When the recoil ejection of F from the surface of H/Si(110) (initially one H atop each surface Si) with 1.6 × 10¹⁴ cm⁻² of added HF (PKA: outermost F with 1 F–Si bond to the surface, direction: outward normal, cell: 1.25 nm², temperature: 0 K) is calculated with r2SCAN molecular dynamics (remark: not checked against measurements), the estimated asymptotic outward kinetic energy of F₂(SiH) for an initial recoil energy of 5.548 eV is 0.39 eV, the estimated asymptotic outward kinetic energy of F₂(SiH) for an initial recoil energy of 6.873 eV is 0.78 eV, the estimated asymptotic outward kinetic energy of F₂(SiH) for an initial recoil energy of 7.65 eV is 0.75 eV and the est. post-escape outward K.E. of F (recoil energy 9.495 eV) is 0.69 eV.